Computed values

Compound & Space group & Case & Method & Remark & Result \\
\hline
amorphous Si$_3$N$_4$ surface with 4.3 NH$_2$ nm⁻² and 4.3 NH nm⁻² & - & dichlorobis(cyclopentadienyl)hafnium adsorbed on a full inhibitor layer of acetic acid (bound by AcOH + NH2* → C2H3O2* + NH3; 4.3 per nm²), at a gas pressure of 10 Pa, in a 1.16 nm² simulation cell & transition-state theory on HSE06-D3(BJ)//r2SCAN+rVV10 & not checked against measurements; one patch of a glass that a learned potential made; the slab has a lower form; with estimated vibrations & log10 of the fractional coverage of physisorbed or chemisorbed intact molecules in equilibrium with the gas at 250 °C, not counting reactions -5.4 \\
hydroxylated monoclinic ZrO2(-111), with 4.5 bridging OH per nm² & - & inhibitor layer of butanethiol (bound by BuSH + OH* → C4H9S* + H2O), 1.33 nm² cell & ωB97M-V//r2SCAN+rVV10 & r2SCAN+rVV10 missed its lab check on layers' densities and losses & stepwise reaction energy per added molecule for a coverage increase from 0 to 0.8 molecules/nm² -0.40 eV; stepwise reaction energy per added molecule for a coverage increase from 0.8 to 1.5 molecules/nm² -0.39 eV; stepwise reaction energy per added molecule for a coverage increase from 1.5 to 2.3 molecules/nm² -0.42 eV; stepwise reaction energy per added molecule for a coverage increase from 2.3 to 3 molecules/nm² 0.06 eV; stepwise reaction energy per added molecule for a coverage increase from 3 to 3.8 molecules/nm² 0.18 eV \\
TiN(111), with a full layer of O in the places of the next N, and H on one O in three, carrying the product of Mo(CO)6 → Mo(CO)5* + CO & - & reaction Mo(CO)5* + H2 → MoH(CO)5* + H* (with that H on an atom that held the fragment), 0.93 nm² cell & r2SCAN+rVV10 & other bonds change too; the precursor's own reaction is doubtful & product-state length of the newly formed H–O bond 1.02 Å; product-state length of the newly formed Mo–H bond 1.82 Å \\
anatase TiO2 & I41/amd & Cu on Ti's site, charge 0, spin 3/2, about C2v symmetry, nucleus: Ti with 6 O at 1.88 to 1.98 Å, 3.75 Å from the atom with the most spin, mean of 2 alike & PBEsol on HSE06 geometries & hardly checked against measurements for such a metal; a lower, rearranged state exists & A$_{iso}$(⁴⁷Ti) -1.09 MHz; A$_{dip}$(⁴⁷Ti) (A∥ = A$_{iso}$ + 2A_dip) -0.45 MHz \\